Calculated properties

Mn2Co3Al in Cmmm by MACE-MPA-0 (machine-learned potential) => mean atomic volume 11.8 Å^3/atom
Sc2ZnN in Cmcm by GGA-PBEsol => elastic Debye temperature θ<sub>D</sub> 504.1 K
A15 Ti3Ir in Pm-3n by r2SCAN+rVV10 => density of states within about 0.4 eV of the Fermi energy 1.218 states/eV per atom
Mg<sub>2</sub>ZnO<sub>3</sub> in P2/m, monoclinic by GGA-PBEsol => mean atomic volume 9.5 Å^3/atom
HfFe<sub>4</sub>Al<sub>8</sub> in I4/mmm, tetragonal by GGA-PBEsol => cell parameter a 8.491 Å, lattice parameter c 4.922 Å
low cristobalite (SiO<sub>2</sub>), (001)-oriented surface, 10.6 Å film by BKS (force field) => surface energy per unit area 3.12 J/m2; vs expt.: SiO2 (phase not stated): mean surface energy = 0.2577 J/m² (powder, filler surface in air, sum of dispersion and polar components, gravimetric wetting measurement)
CaPd<sub>4</sub>P<sub>2</sub> (001) in P4<sub>2</sub>/mnm, tetragonal, 9.2 Å film by HISS => E<sub>vac</sub> − E<sub>F</sub> 4.30 eV
(11-20) Al3GaInP5 surface in R3m, thickness t = 3.9 Å by DFT-LDA => electron affinity χ 3.74 eV
δ-Pd<sub>2</sub>Al<sub>3</sub>, Ca atom occupying a Pd lattice site (Ca<sub>Pd</sub>), 1 in 18 by GGA-PBEsol => density of states within about 0.4 eV of the Fermi energy 0.255 states/eV per atom
Sc<sub>2</sub>Pd<sub>2</sub>Sn (100) in P4/mbm, tetragonal, 3.7 Å film by GGA-PBEsol => surface energy per unit area 1.50 J/m2
MgLaSb<sub>2</sub> in P4/nmm, tetragonal, neutral antisite Mg on the Sb sublattice (Mg<sub>Sb</sub>) (8-fold site), 32-atom cell by r2SCAN meta-GGA => average nearest-neighbor outward relaxation at the defect site -0.015 Å, largest atomic shift in the host crystal 0.147 Å
PtPd<sub>3</sub>Bi<sub>8</sub> (0001) in R-3, rhombohedral, 11.7 Å film by HISS => computed electronic band gap 0.00 eV